First-principles data

Compound & Symmetry & Case & Functional & Remark & Result \\
\hline
WO2 & - & sheet & HSE06 hybrid DFT & - & CBM depth below vacuum 5.02 eV \\
W3NbSe8 & Pmm2, no. 25 & neutral Nb-on-Se antisite defect (Nb_Se) (site 2 of 4), 24 atoms per supercell & DFT-LDA & - & density of electronic states g(E) within roughly 0.4 eV on either side of the Fermi level 0.204 states/eV per atom \\
PbSiGe2 & P-4m2, no. 115 & Ga replacing Pb (Ga_Pb), 12.5% Ga doping & DFT-LDA & doubtful & density of electronic states g(E) within roughly 0.4 eV on either side of the Fermi level 0.127 states/eV per atom \\
Ca3Ag3As2P & P31m & neutral Ag-on-Ca antisite, 27-atom cell, from the pure elements & SevenNet-l3i5 (machine-learned potential) & - & formation energy 2.80 eV \\